Simulation summary

## a-InGaZnO<sub>4</sub> obtained at a quenching rate of 270 K ps⁻¹, In atom (bonded to 4 O and 1 H; to 6 O without the defect; 1.92 Å from the defect) at an O vacancy holding one H (charge -1; as H on metal; the missing O was bonded to 1 In, 1 Ga and 2 Zn; nearest metals Zn at 1.7 Å, Zn at 1.8 Å, Ga at 1.8 Å, In at 2.6 Å and Zn at 3.3 Å)
LAK on r2SCAN geometries results
remark: such values missed their lab check, which had only other elements; a learned potential made the glass; it may ionize in a larger cell; metals trap two of the electrons, and in HSE06 such forms are almost never as stable as charge +1
¹¹⁵In quadrupole coupling C_Q (eQV_zz/h): 210 MHz